First-principles data

Crystal; Symmetry; Theory; Remark; Result
PbSi5; C2/m, #12; PET-OMat-S (machine-learned potential); -; volume 23.3 Å³/atom
ScAl3O6; R3, #146; MACE-MPA-0 (machine-learned potential); without LO-TO splitting; highest zone-center phonon frequency 704 cm-1
ScNbGe2; Pmn21, #31; PET-OMat-S (machine-learned potential); -; lowest optical phonon at the zone centre (negative if imaginary) 87.67 cm⁻¹
PtCu2Al; P2/m, #10; EAM (force field); doubtful: it relaxed to a cell whose proportions differ from the given one's by over 8%; volume 13.1 Å³/atom